Calculated properties

RbTl₂VSe₄ in I-42m
functional: r2SCAN+rVV10
nearest neighbours (V–Se): 2.28 Å
nearest neighbours (Tl–Se): 3.11 Å
nearest neighbours (Rb–Se): 3.40 Å

NaLi3Ti2O6 in C2/m
functional: r2SCAN meta-GGA
nearest neighbours (Ti–O): 1.94 Å
nearest neighbours (Li–O): 2.07 Å
nearest neighbours (Na–O): 2.23 Å

Zr₂Zn₂In in P4/mbm
functional: r2SCAN meta-GGA
nearest neighbours (Zn–Zn): 2.47 Å
nearest neighbours (Zr–Zn): 2.75 Å
nearest neighbours (Zn–In): 2.95 Å

C₁₅H₈O₇S in P-1
functional: r2SCAN+rVV10
nearest neighbours (C–H): 1.08 Å
nearest neighbours (C–O): 1.23 Å
nearest neighbours (C–C): 1.34 Å
nearest neighbours (O–S): 1.42 Å

HfMoZn₄ in F-43m
functional: r2SCAN meta-GGA
nearest neighbours (Zn–Zn): 2.49 Å
nearest neighbours (Hf–Zn): 2.93 Å
nearest neighbours (Mo–Zn): 2.93 Å

CH8BN in Pnma
functional: r2SCAN+rVV10
nearest neighbours (H–N): 1.02 Å
nearest neighbours (C–H): 1.09 Å
nearest neighbours (H–B): 1.22 Å

Sc2Pd3Cu4 in C2/m
functional: r2SCAN meta-GGA
nearest neighbours (Cu–Cu): 2.64 Å
nearest neighbours (Sc–Pd): 2.66 Å

Sc3As in Pnma
functional: r2SCAN meta-GGA
nearest neighbours (Sc–As): 2.73 Å

ScZn₁₂ in I4/mmm
functional: r2SCAN meta-GGA
nearest neighbours (Zn–Zn): 2.53 Å
nearest neighbours (Sc–Zn): 3.05 Å

HfTiRh in I4mm
functional: r2SCAN meta-GGA
nearest neighbours (Ti–Rh): 2.71 Å
nearest neighbours (Hf–Rh): 2.80 Å

NaBi2Sb3O11 in Pn-3
functional: r2SCAN meta-GGA
nearest neighbours (Sb–O): 1.96 Å
nearest neighbours (Bi–O): 2.20 Å
nearest neighbours (Na–O): 2.44 Å

SrAuScS₃ in P2₁/m
functional: r2SCAN meta-GGA
nearest neighbours (Au–S): 2.44 Å
nearest neighbours (Sc–S): 2.59 Å
nearest neighbours (Sr–S): 2.94 Å

Y₄SnGeN in Cmcm
functional: r2SCAN meta-GGA
nearest neighbours (Y–N): 2.31 Å
nearest neighbours (Y–Ge): 3.03 Å
nearest neighbours (Y–Sn): 3.06 Å

Fe₅Zn₄ in I4/mmm
functional: r2SCAN meta-GGA
nearest neighbours (Fe–Zn): 2.57 Å

ZrTiZn₆ in P-6m2
functional: r2SCAN meta-GGA
nearest neighbours (Zn–Zn): 2.68 Å
nearest neighbours (Ti–Zn): 2.73 Å
nearest neighbours (Zr–Zn): 2.78 Å

Ba2Pd6AsP in R-3m
functional: r2SCAN meta-GGA
nearest neighbours (Pd–P): 2.34 Å
nearest neighbours (Pd–As): 2.50 Å
nearest neighbours (Ba–Pd): 3.34 Å

RaNbO₃ in Pm-3m
functional: r2SCAN meta-GGA
nearest neighbours (Nb–O): 2.07 Å
nearest neighbours (Ra–O): 2.93 Å

FeRhF₆ in P-31c
functional: r2SCAN+U
nearest neighbours (Fe–F): 1.94 Å
nearest neighbours (Rh–F): 1.98 Å

Tl3Bi2CrTe6 in C2/m
functional: r2SCAN+rVV10
nearest neighbours (Cr–Te): 2.81 Å
nearest neighbours (Bi–Te): 3.12 Å
nearest neighbours (Tl–Te): 3.34 Å

Ti₅AgSn₃ in P6₃/mcm
functional: r2SCAN meta-GGA
nearest neighbours (Ti–Ag): 2.77 Å
nearest neighbours (Ti–Sn): 2.78 Å
nearest neighbours (Ti–Ti): 2.82 Å

NaAlH₃ in Imm2
functional: r2SCAN meta-GGA
nearest neighbours (Al–H): 1.64 Å
nearest neighbours (Na–H): 2.27 Å

Sc₅TiAu₆ in Immm
functional: r2SCAN meta-GGA
nearest neighbours (Sc–Au): 2.82 Å
nearest neighbours (Ti–Au): 2.99 Å

CaAg5F8 in I-4
functional: r2SCAN meta-GGA
nearest neighbours (Ag–F): 2.14 Å
nearest neighbours (Ca–F): 2.25 Å

Ba₃Te₂S in Immm
functional: r2SCAN+rVV10
nearest neighbours (Ba–S): 3.24 Å
nearest neighbours (Ba–Te): 3.44 Å